Calculated properties

Calculations on neutral interstitial Ar (Ar<sub>i</sub>) in rhombohedral FrRb<sub>2</sub>Ag<sub>3</sub>Sb<sub>2</sub> in R-3m, rhombohedral (calculated in a cell of 32 atoms) with DFT-r2SCAN yield a largest displacement of a host atom of 1.178 Å.

Calculations on neutral interstitial H (H<sub>i</sub>) in rhombohedral LiFeO<sub>3</sub> in R-3, rhombohedral (calculated in a cell of 40 atoms) with DFT-r2SCAN yield a largest displacement of a host atom of 0.216 Å.

With DFT-PBEsol, we obtain for the neutral Sn self-interstitial (Sn<sub>i</sub>) in tetragonal Sr<sub>2</sub>Au<sub>3</sub>Sn<sub>4</sub>Ge in P-4m2, tetragonal (calculated in a cell of 30 atoms) a largest displacement of a host atom of 1.037 Å.

Calculations on neutral interstitial C (C<sub>i</sub>) in monoclinic MgCu<sub>9</sub>In<sub>2</sub> in C2/m, monoclinic (calculated in a cell of 36 atoms) with DFT-r2SCAN yield a largest displacement of a host atom of 0.468 Å.